Simulation summary

RPBE//r2SCAN+rVV10 run on bare β-Ga2O3(010), etch step *GaF + HF(g) → *GaF-F + H (on 1 O), where F is shared with Ga (HF splitting its H-F bond; once the site has reacted with 1 HF), 1.37 nm² cell (remark: not checked against measurements; a surface atom is also pulled from its site; the surface is metastable, as it has a lower form) finished: reaction energy (from the separated reactants to the product) = -0.93 eV
RPBE on r2SCAN+rVV10 geometries run on metal-ferroelectric-metal stack of (001)-oriented P4mm BaTiO3 and Pt(001) electrodes at zero bias, 17 cation planes thick, ending in TiO2, fcc Pt strained to fit the film, abrupt single-domain model, with Hf in place of all the outermost cations at its top interface, polarized toward the top interface, reached by spontaneous reversal from the opposite polarity (remark: the same calculation in HSE06 missed its lab check) finished: electron barrier (interface that the polarization points away from) = 0.31 eV, electron barrier (interface that the polarization points toward) = 0.42 eV, hole barrier (interface that the polarization points away from) = 1.61 eV, hole barrier (interface that the polarization points toward) = 1.49 eV
DFT-r2SCAN run on TiB2 in P6/mmm, Mg migration by the interstitial mechanism finished: Bader charge of Mg (at the transition state) = 1.48 e, magnetic moment of Mg (at the transition state) = 0 μB, relaxation volume (at the transition state) = 18.5 Å³, shortest Mg-Ti distance (at the transition state) = 2.03 Å, shortest Mg-B distance (at the transition state) = 2.05 Å
DFT-r2SCAN run on alpha-quartz SiO2, (Sn_Si–V_Si) defect complex, total magnetization (μB): 0 for q = -2, 1 for q = -3 (remark: the same atoms are lower as another defect; a lower electronic state was found; it has rearranged away from the named sites; one charge is never the lowest (negative U); an unsure charge correction; such values missed their lab check) finished: relaxation energy (charge -2, from the geometry of charge -3) = 4.03 eV
LAK on r2SCAN geometries run on amorphous In-Ga-Zn oxide (In:Ga:Zn = 10:1:1), O atom (bonded to 2 In and 1 Ga; to 3 In and 1 Ga without the defect; 3.10 Å from the defect) at interstitial H (charge -1; as H on metal; nearest metals In at 1.8 Å, In at 2.8 Å, Zn at 2.9 Å, Ga at 3.2 Å and In at 3.2 Å) (remark: such values missed their lab check; a learned potential made the glass; usually not the lowest form at this charge; includes a lasting rearrangement of the glass) finished: quadrupole coupling C_Q of ¹⁷O = 3.59 MHz
LAK on r2SCAN geometries run on amorphous In-Ga-Zn-O (In:Ga:Zn = 1:4:1), 102 O atoms, pristine, quenched model 3 (remark: such values missed their lab check; a learned potential made the glass) finished: mean size of the quadrupole coupling C_Q of ¹⁷O (over all) = 4.38 MHz, mean size of the quadrupole coupling C_Q of ¹⁷O (over the 83 bonded to 3 metals) = 4.71 MHz, mean size of the quadrupole coupling C_Q of ¹⁷O (over the 19 bonded to 4 metals) = 2.94 MHz
r2SCAN ΔSCF on r2SCAN+rVV10 geometries run on bare (111) surface of cubic bixbyite In2O3, surface O atom (bonded to 3 In, and to Ti of the adsorbate; 0.5 Å below the adsorbate-free surface's top heavy atom; O-In 2.13 to 2.22 Å, O-adsorbate Ti 2.46 Å) beside reacted TiCl4 (split into Cl3Ti (on In and O) and Cl (on In)), coverage 0.56 × 10¹⁴ cm⁻² (remark: its lab check passed, but had no case like this; other products may be lower) finished: core-level O 1s binding energy (from the vacuum level of the adsorbate-free surface, calibrated to one measured line) = 534.97 eV, core-level O 1s binding-energy shift (relative to the substrate's own line) = 0.03 eV, initial-state part of the O 1s shift (relative to the substrate's own line) = 0.09 eV, final-state (screening) part of the O 1s shift (relative to the substrate's own line) = -0.06 eV
RPBE//r2SCAN+rVV10 run on initially clean Ag(111) after adsorption of 27.8 O atoms per nm², reaction 1/2 O2(g) → O(surface), 0.86 nm^2 surface supercell (remark: r2SCAN+rVV10 missed its lab check; a rebuilt layer, which a real surface needn't reach; the slab may be too thin) finished: mean reaction energy (from zero up to this coverage) = 0.06 eV, mean reaction energy (from 20.9 per nm² up to this coverage) = 0.12 eV
PBEsol on r2SCAN+rVV10 geometries run on Mg-doped rock-salt CaO (1 Mg replacing Ca in 16 formula units), stress-free, space group Im-3m, pseudocubic axes a ≤ b ≤ c (remark: not checked against measurements) finished: mean Born effective charge of O along a = -2.34 e, mean Born effective charge of O along b = -2.34 e, mean Born effective charge of O along c = -2.34 e
RPBE//rev-vdW-DF2 run on NH3* dissociation to NH2* + H* on F/Ru(0001) with 11.8 F atoms/nm², cell cross-section 1.02 nm^2 (remark: not checked against measurements) finished: reaction energy (each species adsorbed separately) = 1.87 eV
DFT-PBEsol run on TiN(111) with a full layer of O where the next N would be and H on 1/3 of those O, band of the bend of OH bonded to three Ti (2 modes per cell) at the reacting site before the step O-H* + SiMe3(NMe2) → O-SiMe3* + HNMe2, supercell cross-section 0.9 nm² (remark: such values missed their lab check in r2SCAN+rVV10; an idealized termination) finished: harmonic wavenumber (intensity-weighted mean) = 603 cm-1
r2SCAN+rVV10 run on hydroxylated monoclinic ZrO2(-111), with 2.3 terminal OH, 2.3 bridging OH and 2.3 H2O per nm², reaction O-H* + MgCp2 → O-Mg(C5H5)* + CpH (first ligand exchange), 1.33 nm² cell (remark: not checked against measurements) finished: reaction energy (from the separated reactants to the separated products) = -1.44 eV, reaction energy (from the separated reactants to the adsorbed products, before desorption) = -1.67 eV, desorption energy of the gaseous product = 0.23 eV
DFT-HSE06 run on O vacancy with added Cl near the interface of monoclinic HfO2(001) on amorphous SiO2, 0.2 Å from interface 1, on the monoclinic HfO2 side (remark: one site in one model; the defect moves or rebonds away from this site; its depth differs with its charge) finished: net spin moment (charge state 0) = 1 μB, length of the Cl atom's shortest bond, to Si (charge state 0) = 2.053 Å, intrinsic atomic orbital (IAO) charge of the Cl atom (charge state 0) = -0.14 e, largest Hirshfeld spin of one atom, on Hf (charge state 0) = 0.36 μB
optB88-vdW//rev-vdW-DF2 run on CH3 adsorbed on Si-terminated tetragonal MoSi2(112) precovered with 16.9 F per nm², 1.24 nm² cell (remark: the same calculation in rev-vdW-DF2 missed its lab check on clean surfaces; the surface itself rearranges; the layer rearranges into a higher form than its reference, and a lower one may exist; the layer has a lower arrangement that the search missed; may include a further rebuilding of the surface) finished: adsorption energy (negative if bound) = -1.88 eV, change in adsorption energy from the clean surface (positive if weaker) = 0.94 eV
HSE06 on r2SCAN geometries run on amorphous In-Ga oxide (In:Ga = 1:5), In atom (neighbours O at 2.06, 2.08, 2.15, 2.18 and 2.23 Å; nearest metal Ga at 3.06 Å; 2.29 Å from the defect) at an O vacancy (charge +2; the missing O was bonded to 1 In and 2 Ga; nearest metals Ga at 2.1 Å, In at 2.3 Å, Ga at 3.1 Å, Ga at 3.5 Å and In at 3.6 Å) (remark: such values missed their lab check, which had only other elements; a learned potential made the glass) finished: quadrupole coupling C_Q of ¹¹⁵In = 203 MHz, field-gradient asymmetry η = 0.66
rev-vdW-DF2 run on SiH3SiHSiH3 on Si-terminated Mo3Si(110) with a preadsorbed N(CH3)2 density of 3.7 × 10¹⁴ cm⁻², cell cross-section 1.35 nm^2 (remark: the layer rearranges into a higher form than its reference, and a lower one may exist; an adsorbate has partly split; the search may have missed a lower arrangement of the layer) finished: net Bader charge on the adsorbate = -0.52 e, work function change on adsorption = 0.40 eV, highest harmonic wavenumber of the adsorbate = 2155 cm-1
RPBE run on single bismuth atom on the (100) face of tantalum (remark: the same calculation in r2SCAN+rVV10 missed its lab check on barriers) finished: hopping diffusion barrier in the easiest direction = 1.483 eV
DFT-HSE06 run on θ-Al2O3 in C2/m, interstitial N, in the lowest form on its migration path (remark: not checked against measurements) finished: lowest principal value of the elastic dipole (positive if it expands the crystal) (charge -1, Fermi level at the valence band top) = 4.5 eV, middle principal value of the elastic dipole (positive if it expands the crystal) (charge -1, Fermi level at the valence band top) = 9.9 eV, highest principal value of the elastic dipole (positive if it expands the crystal) (charge -1, Fermi level at the valence band top) = 21.0 eV
DD-PBE0 on HSE06 geometries run on rutile TiO2 in P4_2/mnm, Pd_Ti defect, charge +2, spin 1, about Cs symmetry, nucleus: O with 3 Ti at 1.91 to 2.04 Å, 2.76 Å from the atom with the most spin, mean of 4 alike (remark: a lower, rearranged state exists) finished: isotropic ¹⁷O hyperfine coupling a = -1.34 MHz, axial ¹⁷O hyperfine coupling b (A∥ = a + 2b) = -2.37 MHz, quadrupole coupling eQVzz/h of ¹⁷O = 1.22 MHz, net spin on the atom (in its Voronoi cell) = 0.026 electrons
DFT-r2SCAN run on a-In-Zn-O (cation ratio In:Zn = 1:2), In atom (bonded to 5 O; 3.28 Å from the defect) at an O vacancy holding two H (charge 0; as two H on metals; the missing O was bonded to 2 In and 2 Zn; nearest metals In at 2.1 Å, Zn at 2.2 Å, Zn at 2.4 Å, In at 2.8 Å and Zn at 3.0 Å) (remark: such values missed their lab check, which had only other elements; a learned potential made the glass; includes a lasting rearrangement of the glass) finished: quadrupole coupling C_Q of ¹¹⁵In = 293 MHz, field-gradient asymmetry η = 0.54
DFT-r2SCAN run on AlAs in F-43m, sheared along [11-2] on the (111) plane with hydrostatic pressure held at 4 GPa, remaining stresses relaxed, stress and strain referenced to the hydrostatically compressed crystal finished: strain enthalpy (at 1.4% shear strain) = 0.5 meV/atom, strain enthalpy (at 3.5% shear strain) = 2.9 meV/atom, strain enthalpy (at 7% shear strain) = 11.0 meV/atom, strain enthalpy (at 10.5% shear strain) = 23.7 meV/atom, strain enthalpy (at 14% shear strain) = 40.3 meV/atom, strain enthalpy (at 17.5% shear strain) = 60.0 meV/atom
PBE0-D3(BJ)/SMD//B3LYP-D4 run on Ge–H bond cleavage in the germanium cluster model Ge(GeH3)3-H by NH2O⁻ in aqueous solution, 3 extra explicit H2O, [etchant] = 1 M, direct route, no adduct (remark: this method missed its lab check; the change with temperature is unreliable; ωB97M-V's barriers for Ge and SiGe are far above those from measured etch rates) finished: log10 of the Eyring rate per bond in s⁻¹ (80 °C, 1 mol/L of etchant) = -6.4
rev-vdW-DF2 run on reaction ScCp2Cl* → ScCpCl* + (Cp)* on Al/Sc-terminated Al3Sc(111) precovered with 10.3 Sc per nm², cell cross-section 2.03 nm^2 (remark: this method missed its lab check on clean surfaces' barriers; the program warned about an electronic state; DFT didn't follow the whole path; it binds differently on the clean surface; the clean surface's value is doubtful) finished: energy of the transition state less that on the clean surface, both relative to the gas = -1.74 eV
PBEsol (partly with r2SCAN force constants) + T-matrix and Boltzmann transport run on 4H-SiC in P6_3mc, Al_C defect, 4H polytype, off-site Al_C(h) resembling Al_i next to V_C, charge state +4, 1 unpaired electron, phonon–free-carrier scattering excluded, averaged over directions (remark: the same calculation in r2SCAN missed its lab check on dopants that give free carriers; the defect's scattering is probably a little low; leaves out scattering by the defect's spin or reorientation; rough, as its electronic state depends on the k-points; sensitive to a small gap between the defect's levels) finished: lattice thermal conductivity at 300 K (1e17 defects/cm³) = 420 W/(m K), lattice thermal conductivity at 300 K (1e18 defects/cm³) = 385 W/(m K), lattice thermal conductivity at 300 K (1e19 defects/cm³) = 265 W/(m K), lattice thermal conductivity at 300 K (1e20 defects/cm³) = 118 W/(m K)
DFT-HSE06 run on baddeleyite-type HfO2, (Y_Hf–Cu_i) defect complex, charge +1, spin 1/2, about C1 symmetry, nucleus: O with 1 Cu at 1.92 Å and 3 Hf at 2.14 to 2.21 Å, 1.92 Å from the atom with the most spin finished: isotropic ¹⁷O hyperfine coupling a = -40.5 MHz, axial ¹⁷O hyperfine coupling b (A∥ = a + 2b) = -16.4 MHz, quadrupole coupling eQVzz/h of ¹⁷O = -3.19 MHz, field-gradient asymmetry η = 0.89, net spin on the atom (in its Voronoi cell) = 0.090 electrons, net s spin on the atom (in its PAW sphere) = 0.005 electrons
r2SCAN with semicore states run on amorphous In-Ga-Zn-O (In:Ga:Zn = 5:1:6), 6 Ga atoms, pristine, quenched model 7 (remark: such values missed their lab check; a learned potential made the glass) finished: mean size of the quadrupole coupling C_Q of ⁷¹Ga (over all) = 13.7 MHz
RPBE-D3(0) on r2SCAN+rVV10 geometries run on one C atom on free-standing monolayer 1H-WSe2 with one Se vacancy in the upper face (remark: r2SCAN+rVV10 missed the one such barrier measured; bonds of the sheet break open; partly strain, at r2SCAN+rVV10's lattice constant) finished: energy relative to the free atom (at the transition state for passing through) = -2.47 eV
DFT-r2SCAN run on substitutional W on the Al site at the NiAl(110)/Ru(0001) coincidence interface, area per solute 0.93 nm², surface cell ratio 8:15, relative rotation 30°, residual Ru strain -0.2% / -2.2% (remark: not checked against measurements; an idealized interface, with no sites tried inside the Ru; the conductor would break within itself first) finished: free-surface segregation energy from a substitutional site in bulk NiAl (negative if bound) (solute on the NiAl fracture surface) = -0.33 eV
PBEsol on rescaled r2SCAN geometries run on Ta2N in P-3m1 (remark: not checked against measurements) finished: bulk ballistic conductance per area at 300 K (along [2-1-10]) = 0.692 ×10¹⁵ S/m²
RPBE//rev-vdW-DF2 run on reaction RuH* + H* → Ru* + H2* on Al/Ru-terminated RuAl(110) (remark: the path's real top is probably higher; only an estimate, as no saddle converged) finished: activation barrier from the separately adsorbed reactants = 0.83 eV
r2SCAN (VASP) run on Ge in P6_3/mmc, O on Ge's site at the I3 (T2) stacking fault on (0001), charge q = 0, vs. the same site in the bulk crystal (remark: not checked against measurements) finished: site energy (1.2 Å from the fault's middle, in hexagonal stacking) = 0.081 eV, site energy (2.1 Å from the fault's middle, in cubic stacking) = 0.063 eV, site energy (4.5 Å from the fault's middle, in cubic stacking) = 0.057 eV, site energy (5.3 Å from the fault's middle, in hexagonal stacking) = 0.089 eV, site energy (11.1 Å from the fault's middle, in hexagonal stacking) = 0.003 eV
RPBE on r2SCAN geometries run on Ir(111), with a quarter layer of O in fcc hollows (2×2), recoil ejection of IrO from the surface, kick along the outward normal to the group IrO as a whole with ligands that it shared with its neighbours, which has 9 Ir-Ir and 2 O-Ir bonds to the surface and whose Ir lies 1.22 Å below the highest atom, 1.02 nm² cell at 0 K (remark: the same calculation in r2SCAN missed its lab check on differences between elements' cohesive energies) finished: frozen-atom removal energy (to take neutral IrO far away with every atom frozen) = 8.43 eV